Computed values

Ga₃Al₅As₄P₄ (space group #160)
functional: PET-OMAD-S (machine-learned potential)
VRH shear modulus G: 39.76 GPa
polycrystalline Young's modulus (Hill): 101.1 GPa
elastic constant C11: 135.4 GPa
elastic constant C12: 48.11 GPa
elastic constant C13: 38.45 GPa
elastic constant C33: 143.1 GPa

HgCd₄Se₄Te (space group #44)
functional: PET-OMAD-S (machine-learned potential)
VRH shear modulus G: 13.97 GPa
polycrystalline Young's modulus (Hill): 38.24 GPa
Poisson's ratio (Hill): 0.369
longitudinal acoustic velocity (polycrystalline average): 3.303 km s⁻¹
transverse acoustic velocity vT in polycrystalline form: 1.504 km s⁻¹
Debye temperature from elastic constants: 163.5 K

InY₄Zn₂Al (space group #166)
functional: PET-OMAD-S (machine-learned potential)
VRH shear modulus G: 28.94 GPa
polycrystalline Young's modulus (Hill): 74.86 GPa
elastic constant C11: 113.2 GPa
elastic constant C12: 40.02 GPa
elastic constant C13: 27.83 GPa
elastic constant C33: 125.2 GPa

MgLaAg₂Cu₂ (space group #164)
functional: PET-MAD-S 1.6 (machine-learned potential)
VRH shear modulus G: 23.82 GPa
polycrystalline Young's modulus (Hill): 64.56 GPa
elastic constant C11: 120.8 GPa
elastic constant C12: 77.12 GPa
elastic constant C13: 44.71 GPa
elastic constant C33: 103.5 GPa

BeCdPb₂Bi₄ (space group #82)
functional: PET-OMat-S (machine-learned potential)
VRH shear modulus G: 10.87 GPa
polycrystalline Young's modulus (Hill): 29.31 GPa
elastic constant C11: 39.85 GPa
elastic constant C12: 27.54 GPa
elastic constant C13: 27.99 GPa
elastic constant C33: 43.53 GPa

calcite-type InBO3 (space group R-3c)
functional: PET-OMAD-S (machine-learned potential)
VRH shear modulus G: 74.07 GPa
polycrystalline Young's modulus (Hill): 192.7 GPa
elastic constant C11: 319.7 GPa
elastic constant C12: 134.3 GPa
elastic constant C13: 105.6 GPa
elastic constant C33: 185.9 GPa

Na₂YAgI₅Br (space group #1)
functional: DFT-r2SCAN
VRH shear modulus G: 5.16 GPa
polycrystalline Young's modulus (Hill): 13.67 GPa
frequency of the highest optical mode at Γ in the computed cell: 187.8 cm^-1
Poisson's ratio (Hill): 0.325
longitudinal acoustic velocity (polycrystalline average): 2.180 km s⁻¹
transverse acoustic velocity vT in polycrystalline form: 1.109 km s⁻¹

LaYAg₂Te₄ (space group #4)
functional: MACE-MPA-0+D3(BJ) (machine-learned potential)
VRH shear modulus G: 20.66 GPa
polycrystalline Young's modulus (Hill): 53.27 GPa
frequency of the highest optical mode at Γ in the computed cell: 176.6 cm^-1
YAgTe₂–LaAgTe₂ mixing energy (P212121 endmembers as reference): 3.869 meV atom⁻¹
Poisson's ratio (Hill): 0.289
longitudinal acoustic velocity (polycrystalline average): 3.239 km s⁻¹

K₂NaYI₆ (space group #146)
functional: PET-MAD-S 1.6 (machine-learned potential)
VRH shear modulus G: 4.52 GPa
polycrystalline Young's modulus (Hill): 12.16 GPa
elastic constant C11: 21.17 GPa
elastic constant C12: 13.33 GPa
elastic constant C13: 9.31 GPa
elastic constant C33: 15.40 GPa

Al₂AgCu₅ (space group #123)
functional: PET-OMat-S (machine-learned potential)
VRH shear modulus G: 31.77 GPa
polycrystalline Young's modulus (Hill): 87.67 GPa
elastic constant C11: 141.5 GPa
elastic constant C12: 103.9 GPa
elastic constant C13: 118.7 GPa
elastic constant C33: 129.0 GPa

Cd₅S₂Te₃ (space group #44)
functional: DFT-PBEsol
VRH shear modulus G: 15.26 GPa
polycrystalline Young's modulus (Hill): 41.31 GPa
Poisson's ratio (Hill): 0.353
longitudinal acoustic velocity (polycrystalline average): 3.471 km s⁻¹
transverse acoustic velocity vT in polycrystalline form: 1.653 km s⁻¹
Debye temperature from elastic constants: 178.1 K

LiSi₂Sb₃ (space group #44)
functional: DFT-HSE06
VRH shear modulus G: 20.99 GPa
polycrystalline Young's modulus (Hill): 54.01 GPa
Poisson's ratio (Hill): 0.286
longitudinal acoustic velocity (polycrystalline average): 4.041 km s⁻¹
transverse acoustic velocity vT in polycrystalline form: 2.211 km s⁻¹
Debye temperature from elastic constants: 242.9 K

Ga2BiPO8 (space group Cmmm)
functional: DFT-PBEsol
VRH shear modulus G: 96.55 GPa
polycrystalline Young's modulus (Hill): 247.6 GPa
Poisson's ratio (Hill): 0.282
longitudinal acoustic velocity (polycrystalline average): 6.775 km s⁻¹
transverse acoustic velocity vT in polycrystalline form: 3.731 km s⁻¹
Debye temperature from elastic constants: 572.3 K

TaRh2Al3 (space group P4mm)
functional: MACE-MPA-0 (machine-learned potential)
VRH shear modulus G: 59.72 GPa
polycrystalline Young's modulus (Hill): 161.1 GPa
elastic constant C11: 209.6 GPa
elastic constant C12: 176.4 GPa
elastic constant C13: 148.1 GPa
elastic constant C33: 239.1 GPa

Na₂YScS₄ (space group #164)
functional: PET-OMat-S (machine-learned potential)
VRH shear modulus G: 24.77 GPa
polycrystalline Young's modulus (Hill): 63.37 GPa
elastic constant C11: 103.7 GPa
elastic constant C12: 29.11 GPa
elastic constant C13: 21.54 GPa
elastic constant C33: 82.51 GPa

Zr₂TaRh₉ (space group #164)
functional: PET-OMat-S (machine-learned potential)
VRH shear modulus G: 123.9 GPa
polycrystalline Young's modulus (Hill): 314.7 GPa
frequency of the highest optical mode at Γ in the computed cell: 225.4 cm^-1
TaRh₃–ZrRh₃ mixing energy (Pm-3m endmembers as reference): -3.320 meV atom⁻¹
Poisson's ratio (Hill): 0.270
longitudinal acoustic velocity (polycrystalline average): 5.788 km s⁻¹

I₈Br₃Cl (space group #1)
functional: PET-OMat-S+D3(BJ) (machine-learned potential)
VRH shear modulus G: 3.94 GPa
polycrystalline Young's modulus (Hill): 10.37 GPa
frequency of the highest optical mode at Γ in the computed cell: 215.6 cm^-1
I₂Br–I₂Cl mixing energy (C2 endmembers as reference): 0.558 meV atom⁻¹
Poisson's ratio (Hill): 0.316

Y₂ScInN₄ (space group #25)
functional: MACE-MPA-0+D3(BJ) (machine-learned potential)
VRH shear modulus G: 121.0 GPa
polycrystalline Young's modulus (Hill): 296.0 GPa
Poisson's ratio (Hill): 0.223
longitudinal acoustic velocity (polycrystalline average): 7.401 km s⁻¹
transverse acoustic velocity vT in polycrystalline form: 4.417 km s⁻¹
Debye temperature from elastic constants: 616.2 K

Ca₂CrMoO₈ (space group #119)
functional: DFT-PBEsol
VRH shear modulus G: 28.53 GPa
polycrystalline Young's modulus (Hill): 76.28 GPa
frequency of the highest optical mode at Γ in the computed cell: 930.8 cm^-1
CaCrO₄–CaMoO₄ mixing energy (I41/amd endmembers as reference): 0.332 meV atom⁻¹
Poisson's ratio (Hill): 0.337
longitudinal acoustic velocity (polycrystalline average): 5.769 km s⁻¹

Al₄Se₄BrClI₂ (space group #1)
functional: rVV10
VRH shear modulus G: 8.33 GPa
polycrystalline Young's modulus (Hill): 21.32 GPa
Poisson's ratio (Hill): 0.280

SrHgC₂O₆ (space group #148)
functional: MACE-MPA-0 (machine-learned potential)
VRH shear modulus G: 11.00 GPa
polycrystalline Young's modulus (Hill): 31.37 GPa
elastic constant C11: 102.9 GPa
elastic constant C12: 85.38 GPa
elastic constant C13: 55.86 GPa
elastic constant C33: 71.83 GPa

LaSc₂Cu (space group #99)
functional: SevenNet-l3i5 (machine-learned potential)
VRH shear modulus G: 17.95 GPa
polycrystalline Young's modulus (Hill): 47.64 GPa
elastic constant C11: 72.38 GPa
elastic constant C12: 25.47 GPa
elastic constant C13: 37.08 GPa
elastic constant C33: 68.75 GPa

Zr3HfSi4 (space group Pm)
functional: MACE-MPA-0 (machine-learned potential)
VRH shear modulus G: 103.1 GPa
polycrystalline Young's modulus (Hill): 251.3 GPa
Poisson's ratio (Hill): 0.219
longitudinal acoustic velocity (polycrystalline average): 6.534 km s⁻¹
transverse acoustic velocity vT in polycrystalline form: 3.918 km s⁻¹
Debye temperature from elastic constants: 497.5 K

CdHgSe₂ (space group #122)
functional: DFT-PBEsol
VRH shear modulus G: 14.69 GPa
polycrystalline Young's modulus (Hill): 40.26 GPa
elastic constant C11: 62.37 GPa
elastic constant C12: 46.31 GPa
elastic constant C13: 46.56 GPa
elastic constant C33: 62.79 GPa